According to HISS, a neutral C interstitial in RuPt4NiGe4 (space group Amm2) (30-atom cell) has a density of states within about 0.4 eV of the Fermi energy of 0.333 states/eV per atom.